Calculated properties

According to HSE06+D3(BJ), rhombohedral PtZr2S3Se3 (R3) (same cell size and shape as HfZr2S3Se3) has a calculated Eg (direct) of 1.947 eV and a median optical excitation energy of 4.004 eV.
According to HSE06 hybrid DFT, LaScOS2 (P4/nmm) has a calculated band gap of 0.8 eV.
According to DFT (PBEsol), monoclinic Ag2Cu3CoSn2 (Pm) (under an applied pressure of 2 GPa) has a density of states within about 0.2 eV of the Fermi energy of 0.509 states/eV per atom.
At the DFT (PBEsol) level, tetragonal TaWFe2Co8 (P-4m2) shows an atomic volume of 11 Å3/atom.
At the DFT (PBEsol) level, MoFe4Au (F-43m) (+2% biaxial strain in the (001) plane, other dimensions held) (remark: doubtful) shows a calculated band gap of 0.0 eV.
At the DD-r2SCANH level, C6H5FN2O2 (P21/c) shows a calculated Eg (direct) of 5.408 eV.
At the HSE06 hybrid DFT level, tetragonal CaIn2Se4 (P-42m) shows a calculated Eg (direct) of 2.162 eV, a GH of 8.03 GPa, a VRH-averaged elastic modulus E of 21.96 GPa, an elastic stiffness c11 of 37.24 GPa, an elastic stiffness c12 of 32.23 GPa and an elastic stiffness c13 of 18.24 GPa.
At the HSE06 hybrid DFT level, rhombohedral WRu4NiAl2 (R-3m) (+2.4% biaxial (10-10) strain at constant perpendicular cell length) shows a calculated band gap of 0.0 eV.
According to HSE06 hybrid DFT, CoNi12Au3 (P4/mmm) (on the lattice of CoNi12Cu3) (remark: doubtful: the cell isn't fully relaxed) has a calculated band gap of 0.0 eV.
At the DFT (PBEsol) level, tetragonal NbSe2 (I4_1/a) shows a lowest ω_opt(Γ) (< 0 if imaginary) of 24.15 1/cm.
According to HSE06 hybrid DFT, M-type LuTaO4 (C2/c) (+1% biaxial strain in the (100) plane) has an a-axis length of 6.934 Å, a cell length b of 10.98 Å, a c-axis length of 5.079 Å, a density of 9.592 g cm⁻³, a mean NN distance of 1.956 Å and a d_min(Ta–first shell) of 1.863 Å. Measurements on unstrained LuTaO4 (phase not stated) find a density of 9.75 g/cm³.
At the AM05 level, CaMnRuGe2 (I-4m2) (spins parallel) shows a magnetization M of 0.5 μB per atom.
At the TASK level, trigonal CaFeTeO6 (P312) (up-up-down spin configuration) shows a magnetization M of 0.1 μB per atom.
According to DFT (PBEsol), hexagonal Li4SrCS (P-6m2) (remark: doubtful: the gap is so narrow that the bands may be inverted) has an electron effective mass m* of 0.26 m0.
According to r2SCAN meta-GGA, rhombohedral WRuNiSi3 (R3m) has a ΔEf of -0.2 eV atom⁻¹.
According to DFT (PBEsol), monoclinic ZnV2Se4 (C2/m) (+1.5% biaxial (001) strain at constant perpendicular cell length) has a density of states within about 0.2 eV of the Fermi energy of 0.516 states/eV per atom, a strain-induced change in total energy of 3.970 meV atom⁻¹ and a mean in-plane stress σ∥ (positive = tensile) of 2.567 GPa.
At the M06-2X level, rhombohedral PoSe2 (R-3m) shows a calculated band gap of 3.0 eV.
At the SevenNet-l3i5 (machine-learned potential) level, tetragonal Eu4Sb2O (I4/mmm) (+2.4% biaxial (001) strain at constant perpendicular cell length) shows a strain-induced change in total energy of 10.84 meV atom⁻¹ and a mean in-plane stress σ∥ (positive = tensile) of 2.358 GPa.
According to BEEF-vdW, Mn3Pd7 (C2/m) (spins ferromagnetic) has a magnetization M of 1.4 μB per atom.
At the SevenNet-l3i5 (machine-learned potential) level, PdCu4 (C2/m) shows a ΔEf of -0.1 eV atom⁻¹.
According to MACE-MPA-0 (machine-learned potential), orthorhombic ScZrNO2 (I2_12_12_1) has a ΔEf of -2.7 eV atom⁻¹.
At the MACE-MPA-0 (machine-learned potential) level, orthorhombic AgScInAl (Pmmm) shows an atomic volume of 20 Å3/atom.
According to HSE06 hybrid DFT, trigonal TaMoSi2C4 (P3m1) (P3m1 ordered phase, 40% dissimilar pairs) has a calculated band gap of 0.0 eV.
At the HSE06 hybrid DFT level, orthorhombic PbAu2SiSe4 (I222) shows a ΔEf of -0.4 eV atom⁻¹.